Computed values

Within r²SCAN, Cr1 Fe8 Sb8 Ta7 (space group F-43m) is found to have an average volume per atom of 17.2 Å3/atom.
Ge1 In2 N2 O2 (space group Imma) was studied in r²SCAN+rVV10, where its average volume per atom equals 12.2 Å3/atom.
Within Boltzmann equation in r²SCAN+U, B1 Mo1 O3 (space group R-3c) (temperature: 300) (remark: without scattering by spins) is found to have an average lattice thermal conductivity at 300 K from the Boltzmann transport equation with r2SCAN+U of 37.60 W/mK, a smallest principal value of the r2SCAN+U lattice thermal conductivity tensor at 300 K of 34.4 W/mK and a κ_L,max/κ_L,min at 300 K from the r²SCAN+U phonon BTE of 1.14.
O1 Yb1 (space group Fm-3m) (temperature: 600) was studied in HSE06, where its phonon thermal conductivity in the direction of highest conductivity at 600 K from HSE06 Boltzmann transport calculations equals 5.17 W/mK, its Tr(κ_L)/3 of the isotope-pure crystal at 600 K from the phonon Boltzmann equation with HSE06 equals 5.20 W/mK, its proportion of heat-carrying phonon scattering due to 4-phonon interactions at 600 K (Peierls-Boltzmann equation, HSE06 hybrid functional) equals 28.0 %, its phonon mean free path at 50% cumulative lattice thermal conductivity at 600 K (BTE, HSE06) equals 13.6 nm, its a-axis lattice thermal conductivity at 600 K (BTE, HSE06) equals 5.17 W/mK and its lattice thermal conductivity along the b axis at 600 K from the Boltzmann transport equation with HSE06 equals 5.17 W/mK.
Within HSE06, Cu3 K1 O2 (space group C2/m) is found to have an E_f of -0.76 eV per atom.
Within HSE06, Cr2 N3 P1 (space group Cmc2_1) is found to have a calculated bandgap of 2.09 eV.
CsRbHfWB2O9 (space group P21) was studied in r²SCAN (remark: without LO-TO splitting), where its highest-frequency Γ mode without LO–TO splitting equals 1363 cm⁻¹.
The (11-20) surface of GaSiAsSe (space group R3m) was studied in r²SCAN+rVV10, where its surface energy σ equals 1.11 J/m^2.
Within r²SCAN, a (101)-oriented Ag2 As3 O12 Y1 Zn2 surface (space group I4_1/acd) (remark: may be polar) is found to have a surface energy σ of 1.01 J/m^2.
Within Boltzmann equation in r²SCAN, O4 Sn1 Zr1 (space group Pca2_1) is found to have a relative coherence contribution to the lattice thermal conductivity at 300 K (BTE, r2SCAN) of 6.09 %, a max-to-min anisotropy ratio of the phonon thermal conductivity at 300 K from r²SCAN BTE calculations of 1.32, a minimum over directions of the lattice thermal conductivity κ_l at 300 K from r2SCAN Boltzmann transport of 7.74 W/mK, a mean relative phonon linewidth at 300 K (BTE, r2SCAN) of 1.33 % and an isotropic average of the lattice thermal conductivity at 300 K at the r2SCAN level of 9.3 W/mK.
KSbO(OH)4 (space group P4/m) was studied in r²SCAN, where its theoretical density equals 3.29 g/cm3, its energy above the convex hull of competing phases equals 71 meV per atom and its energy of cohesion equals 3.76 eV per atom.
Within r²SCANh, ordered AuGa0.5Al0.5S2 (space group P2/m) (remark: without LO-TO splitting) is found to have a highest-frequency Γ mode without LO–TO splitting of 450 cm⁻¹.
a (111)-oriented Al1 Nb6 Ta1 surface (space group Pm-3) was studied in r²SCAN, where its electron work function equals 3.84 eV.
Within G0W0@r²SCAN, Al1 Be2 F14 H4 In1 N1 Na2 Tl3 (space group P1) (gap: G0W0) is found to have a minimum vertical gap from one-shot GW before the excitonic correction of 6.98 eV.
Within r²SCAN, ordered Ba2GaTa0.125Nb0.875O6 (space group I4mm) is found to have a compression modulus of 166 GPa.
Ca1 In1 La1 O2 (space group I4mm) was studied in r²SCAN, where its modulus of rigidity (G) equals 20 GPa and its Young's modulus equals 50 GPa.